amorphous In-Zn oxide (In:Zn = 5:1), In atom (with a share of the trapped electrons; neighbours O at 2.09, 2.11, 2.16 and 2.19 Å; nearest metal Zn at 2.98 Å; 2.12 Å from the defect) at an O vacancy (charge 0; the missing O was bonded to 3 In and 1 Zn; nearest metals In at 2.1 Å, Zn at 2.1 Å, In at 2.1 Å, In at 2.4 Å and In at 3.8 Å); r2SCAN meta-GGA (remark: such values missed their lab check, which had only other elements; a learned potential made the glass; it may ionize in a larger cell); ¹¹⁵In quadrupolar coupling constant C_Q: 147 MHz; quadrupole asymmetry parameter η: 0.79
amorphous oxide with a metal composition of In:Ga:Zn = 10:1:1, In atom (bonded to 5 O; to 6 O without the defect; 2.40 Å from the defect) at an O vacancy (charge 0; the missing O was bonded to 4 In; nearest metals In at 1.5 Å, In at 1.9 Å, In at 2.4 Å, In at 2.6 Å and In at 3.7 Å); r2SCAN meta-GGA (remark: such values missed their lab check, which had only other elements; a learned potential made the glass; includes a lasting rearrangement of the glass); ¹¹⁵In quadrupolar coupling constant C_Q: 147 MHz; quadrupole asymmetry parameter η: 0.81
amorphous oxide with a metal composition of In:Ga:Zn = 3:1:1, In atom (bonded to 5 O; 3.85 Å from the defect) at an O vacancy holding one H (charge -1; as H on metal; the missing O was bonded to 2 In, 1 Ga and 1 Zn; nearest metals Zn at 2.0 Å, Ga at 2.1 Å, In at 2.3 Å, In at 2.5 Å and In at 3.2 Å); LAK on r2SCAN geometries (remark: such values missed their lab check, which had only other elements; a learned potential made the glass; it may ionize in a larger cell; metals trap two of the electrons, and in HSE06 such forms are almost never as stable as charge +1); ¹¹⁵In quadrupolar coupling constant C_Q: -307 MHz
amorphous oxide with a metal composition of In:Ga:Zn = 2:3:1, In atom (bonded to 5 O; to 6 O without the defect; 3.02 Å from the defect) at interstitial H (charge -1; as a hydroxyl; nearest metals Zn at 2.3 Å, Zn at 2.4 Å, In at 2.6 Å, Ga at 2.6 Å and Ga at 2.7 Å); LAK on r2SCAN geometries (remark: such values missed their lab check, which had only other elements; a learned potential made the glass; metals trap two of the electrons, and in HSE06 such forms are almost never as stable as charge +1; includes a lasting rearrangement of the glass); ¹¹⁵In quadrupolar coupling constant C_Q: 205 MHz
amorphous In-Ga oxide (In:Ga = 2:1), In atom (neighbours O at 2.06, 2.08, 2.10, 2.18 and 2.18 Å; nearest metal Ga at 3.01 Å; 3.03 Å from the defect) at interstitial H (charge +1; as a hydroxyl; nearest metals In at 2.5 Å, In at 2.6 Å, In at 2.8 Å, Ga at 2.9 Å and In at 3.0 Å); r2SCAN meta-GGA (remark: such values missed their lab check, which had only other elements; a learned potential made the glass; includes a lasting rearrangement of the glass); ¹¹⁵In quadrupolar coupling constant C_Q: 337 MHz; quadrupole asymmetry parameter η: 0.32
amorphous InGaO_x (In/Ga = 1/1), In atom (bonded to 6 O at 2.09 to 2.47 Å), defect-free, quenched sample 8; r2SCAN meta-GGA (remark: such values missed their lab check, which had only other elements; a learned potential made the glass); ¹¹⁵In quadrupolar coupling constant C_Q: 306 MHz; quadrupole asymmetry parameter η: 0.23
amorphous oxide with a metal composition of In:Ga:Zn = 5:1:3, In atom (with a share of the trapped electrons; neighbours O at 2.16, 2.18, 2.23 and 2.28 Å; nearest metal Ga at 2.86 Å; 2.08 Å from the defect) at an O vacancy holding one H (charge -1; as H on metal; the missing O was bonded to 2 In, 1 Ga and 1 Zn; nearest metals Ga at 1.8 Å, In at 2.1 Å, In at 2.2 Å, Zn at 2.2 Å and In at 3.5 Å); HSE06 on r2SCAN geometries (remark: such values missed their lab check, which had only other elements; a learned potential made the glass; it may ionize in a larger cell; metals trap two of the electrons, and in HSE06 such forms are almost never as stable as charge +1; the sign means little, as η is near 1); ¹¹⁵In quadrupolar coupling constant C_Q: -269 MHz; quadrupole asymmetry parameter η: 0.98
amorphous In-Ga-Zn oxide (In:Ga:Zn = 4:1:1), In atom (with a share of the trapped electrons; neighbours O at 2.09, 2.11 and 2.15 Å; nearest metal In at 2.85 Å; 3.78 Å from the defect) at interstitial H (charge -1; as a hydroxyl; nearest metals Ga at 2.4 Å, In at 2.7 Å, In at 2.7 Å, In at 2.9 Å and In at 3.1 Å); HSE06 on r2SCAN geometries (remark: such values missed their lab check, which had only other elements; a learned potential made the glass; metals trap two of the electrons, and in HSE06 such forms are almost never as stable as charge +1; includes a lasting rearrangement of the glass; the sign means little, as η is near 1); ¹¹⁵In quadrupolar coupling constant C_Q: -209 MHz; quadrupole asymmetry parameter η: 0.90